First-principles data

We ran r2SCAN+rVV10 on CaBrCl in No. 62 and found that its net magnetization is 0.00 μB per atom.